First-principles data

formula  symmetry  method  remark  net spin moment [μB per atom]
Ti₅Si  R32  r2SCAN  -  0.00
Hg₂ZnO₃  Cmc2₁  r2SCAN  -  0.00
CaFeO2  P-421m  r2SCAN  -  0.00
NdSiS₃  P2₁/c  HSE06  4f moments left out  0.00
BaTh₃₁  Pm3̄m  r2SCAN  -  0.00
Ni₃InN  Pm3̄m  r2SCAN  -  0.00
Ga₇Te₁₀  R32  r2SCAN  -  0.00
TiCuAl2  P4/mmm  r2SCAN  -  0.00
Na₂SnSe₃  P2₁/c  r²SCAN+rVV10  -  0.00
Tl3InS2  C2/m  r²SCAN+rVV10  -  0.00
MgZnTe₂  Pmn2₁  r²SCAN+rVV10  -  0.00
wolframite-type MgMoO4  P2/c  r2SCAN  -  0.00